Calculated properties

At the RPBE//r2SCAN+rVV10 level, the reaction O-Sb(OEt)2* + H2O + H2O → O-Sb(OH)(OEt)* + EtOH + H2O (co-reactant's ligand exchange; following O-H* + Sb(OEt)3 → O-Sb(OEt)2* + EtOH; the grafted Sb is bonded to one O of the surface) on OH-terminated α-cristobalite SiO2(101), 4.9 single SiOH/nm² (1.63 nm² cell) (remark: r2SCAN+rVV10 missed its lab check on barriers) shows an activation energy from the adsorbed state of 1.03 eV, an E_TS − E(separated reactants) of 0.40 eV, a barrier for the back reaction of the adsorbed products of 0.13 eV and an overall kinetic barrier for reaction and desorption (largest cumulative climb between any state and a later one) of 1.03 eV.
At the r2SCAN on HSE06 geometries level, In at the Hf position paired with Nb at the Hf position in monoclinic HfO2 (charge -1, spin 1/2, about C1 symmetry, nucleus: O with 1 Nb at 1.94 Å, 1 Hf at 2.10 Å and 1 In at 2.13 Å, 1.94 Å from the atom with the most spin) shows a Voronoi atomic spin population ρ of 0.025 electrons.